Calculated properties

crystal  space group  functional  electron effective mass [m_e]
trigonal TaSn2Al3Ca3O14  P321  DFT-PBEsol  0.48
PbSiO3  Pmmn  r2SCAN+rVV10  0.46